With DFT-r2SCAN, we obtain for Zn_{i} migration in zinc-blende BN (F-43m) (charge state +2) a migration barrier for 3D diffusion of 1.50 eV. With DFT-HSE06, we obtain for Sn migration by the interstitial mechanism in GaSb (F-43m) (zinc-blende, charge +2) a migration barrier for 3D diffusion of 1.52 eV. Calculations on P_{i} migration in rock-salt MgO (Fm-3m) (charge state +3) with DFT-r2SCAN yield a migration barrier for 3D diffusion of 1.87 eV. Calculations on V migration by the interstitial mechanism in BAs (zinc-blende, charge 0, unpaired electrons: 1) with DFT-r2SCAN (remark: If the spin changes on the way, to 3 unpaired electrons, the barrier in r2SCAN could be as low as 2.75 eV; If the spin changes on the way, to 3 unpaired electrons, the barrier in HSE06 could be as low as 2.60 eV; this method missed its lab check) yield an activation energy for 3D migration of 3.06 eV. Calculations on diffusion of carbon-site germanium via carbon vacancies in diamond-cubic C (charge state -2) with CCSD(T) embedded in RPA+ (remark: HSE06's own value at that k-point differs by 0.53 eV from that with the cell's usual sampling, so the defect's levels disperse or its state differs; this method missed its lab check) yield an activation energy for 3D migration of 8.44 eV. With DFT-r2SCAN, we obtain for S migration by the vacancy mechanism in HfO2 (P21/c) (monoclinic, on O's site, paired with a vacancy of O, charge +2) an E_mig within the (1 0 0) plane of 2.46 eV and an upper-bound estimate of the three-dimensional migration energy barrier of 2.64 eV. With r²SCAN on a learned potential's paths, we obtain for Co migration by the interstitial mechanism in ZrCoP (Pnma) (path: the easiest) a migration energy barrier of 1.68 eV. With RPA+ on HSE06's orbitals, we obtain for Ni_{i} migration in rhombohedral TaLiO3 (charge state 0) (remark: this method missed its lab check) an E_mig (within the (0 0 1) plane) of 0.61 eV. Calculations on Ge migration by the interstitial mechanism in PtGe2 (Pnnm) (path: the easiest) with r²SCAN on a learned potential's paths yield a migration energy barrier of 0.25 eV. With RPA+ on HSE06's orbitals, we obtain for Zr_{i} migration in zinc-blende GaP (charge state 0, unpaired electrons: 2) an activation energy for 3D migration of 1.55 eV. Calculations on Be migration by the vacancy mechanism in AlAs (F-43m) (zinc-blende, on Al's site, paired with a vacancy of Al, charge -4) with DFT-HSE06 (remark: The guest and the vacancy have formal charges of one sign, so they may repel, and be kept together only by the definition) yield a migration barrier for 3D diffusion of 1.90 eV and a highest solute-jump saddle-point energy Esp of 1.90 eV. Calculations on Ge_{i} migration in zinc-blende ZnSe (F-43m) (charge state 0) with DFT-r2SCAN yield a migration barrier for 3D diffusion of 0.57 eV. With RPA+ on HSE06's orbitals, we obtain for Br_{i} migration in bixbyite In2O3 (charge state -1) (remark: In r2SCAN a form with the displaced host atom further from the guest, or the host further rearranged, lies up to 0.3 eV below the lowest compact form; this method missed its lab check) an activation energy for 3D migration of 1.84 eV. Calculations on Si migration by the interstitial mechanism in ZnS (zinc-blende, charge 0) with RPA+ on r²SCAN's orbitals (remark: At the highest saddle the closed shell isn't the lowest electronic state; r2SCAN's gap at that k-point is only 0.32 eV in one structure, and the RPA is unsure at small gaps; this method missed its lab check) yield an activation energy for 3D migration of 0.74 eV. Calculations on Ca migration by the interstitial mechanism in CaTa2O6 (Pnma) (charge: 2, path: the easiest) with r²SCAN on a learned potential's paths yield a migration energy barrier of 3.97 eV. With CCSD(T) embedded in RPA+, we obtain for B_{i} migration in ordered ferroelectric ZrHfO4 (charge state -1) (remark: this method missed its lab check) a ΔEm ([0 0 1] direction) of 1.49 eV.